DFT results

crystal & space group & system & functional & remark & result & lab value \\
\hline
lead metastannate/Ba$_{0.5}$Pb$_{0.5}$Hf$_{0.75}$Ti$_{0.25}$O$_3$ heterostructure (substrate: Ba$_{0.5}$Pb$_{0.5}$Hf$_{0.75}$Ti$_{0.25}$O$_3$(001)) & - & - & a dielectric-dependent hybrid + spin-orbit coupling & this method failed a lab check: barrier for electrons & CBO (Ba$_{0.5}$Pb$_{0.5}$Hf$_{0.75}$Ti$_{0.25}$O$_3$ relative to PbSnO$_3$) 0.652 eV & - \\
Tl$_2$ZnSnO$_6$ & No. 33 & without spin polarization & r2SCAN & - & mean atomic volume 13.3 Å^3/atom & - \\
SrSn$_2$As$_2$(0001) grown on barium hexafluorostannate (11$\bar{2}$0) & - & - & r2SCAN+rVV10 & - & shortest distance across the interface 3.02 Å; interfacial dipole -0.100 eV & - \\
Fm-3m NaCl(100) on F-43m InP(100) & - & - & r2SCAN+rVV10 with HSE06 band edges & - & VBO (NaCl relative to InP) -2.91 eV; CBO (NaCl relative to InP) 2.39 eV & - \\
NbPd$_3$(001) grown on Co$_2$FeAl(100) & - & - & r2SCAN+rVV10 & - & work of separation 6.08 J m⁻²; shortest distance across the interface 2.58 Å; contact potential difference V$_{CPD}$ 0.567 eV & - \\
rhenium(0001) on a hafnium germanate (001) substrate & - & - & r2SCAN+rVV10 & this method failed a lab check: a work of adhesion's change between two substrates & work of separation 1.90 J m⁻²; work of adhesion (lesser of the work of separation and twice the metal surface energy) 1.90 J m⁻²; θ$_c$ 114 degrees & - \\
Hf$_3$Nb$_2$AlSn$_3$ & No. 193 & - & r2SCAN & - & mass density 10.28 g/cm^3; decomposition energy ΔE$_d$ (compound minus competing phases) -19 meV atom⁻¹; cohesive energy 5.46 eV atom⁻¹; density of states at the Fermi energy 0.28 per eV per atom & - \\
Fm-3m Rb2S(110) on P-43m Cu3TaS4(110) & - & - & r2SCAN+rVV10 with HSE06 band edges & - & VBO (Rb$_2$S relative to Cu$_3$TaS$_4$) 0.160 eV; CBO (Rb$_2$S relative to Cu$_3$TaS$_4$) 0.273 eV & - \\
platinum(110)/MoSi$_2$N$_4$ monolayer junction & - & - & r2SCAN+rVV10 & - & energy per unit area to separate the interface into unrelaxed slabs 0.747 J m⁻²; interlayer spacing at the contact 2.38 Å; WF of the contact 5.36 eV; VL shift on addition of the two-dimensional layer -1.43 eV & - \\
In$_{0.5625}$Al$_{0.3125}$Ga$_{0.125}$As/In$_x$Al$_{1-x}$P (x = 0.75) heterostructure (substrate: InP(001)) & - & - & HSE06 + spin-orbit coupling & - & CBO (In$_{0.75}$Al$_{0.25}$P relative to In$_{0.5625}$Al$_{0.3125}$Ga$_{0.125}$As) 0.351 eV; VBO (In$_{0.5625}$Al$_{0.3125}$Ga$_{0.125}$As relative to In$_{0.75}$Al$_{0.25}$P) 0.339 eV; calculated bandgap of In$_{0.5625}$Al$_{0.3125}$Ga$_{0.125}$As 1.07 eV; calculated bandgap of In$_{0.75}$Al$_{0.25}$P 1.76 eV & - \\
tungsten(110) on a molybdenum mononitride (10$\bar{1}$1) substrate & - & - & r2SCAN+rVV10 & - & work of separation 5.09 J m⁻²; work of adhesion (lesser of the work of separation and twice the metal surface energy) 5.09 J m⁻²; θ$_c$ 72.5 degrees; metal–substrate distance 1.99 Å & - \\
indium monoselenide (0001) [P6$_3$/mmc] on a calcium fluoride (111) substrate & - & - & r2SCAN+rVV10 with HSE06 band edges & - & VBO (InSe relative to CaF$_2$) 4.00 eV; CBO (InSe relative to CaF$_2$) -4.37 eV & - \\
HgCdS$_2$ & No. 33 & - & HSE06 & - & calculated smallest direct band-gap energy E$_g$,dir 1.32 eV; calculated band-gap energy (incl. SOC) 1.31 eV & - \\
zinc(II) sulfide & No. 55 & - & r2SCAN & - & shear modulus of elasticity 31 GPa; modulus of elasticity 82 GPa & ZnS (phase not stated): shear modulus 33 GPa (ceramic, 293 K, polycrystal average computed from measured single-crystal data), Young's modulus 74 GPa (standard grade) \\
Y$_3$CuGeS$_7$ & No. 173 & - & r2SCAN & - & shear modulus of elasticity 33 GPa; modulus of elasticity 84 GPa & - \\
Fm-3m Cu(110) on Immm Sr2PdO3(001) & - & - & r2SCAN+rVV10 with HSE06 band edges & this method failed a lab check: a barrier's change between two metals on one substrate & n-type SBH 0.432 eV; p-type SBH 1.60 eV & - \\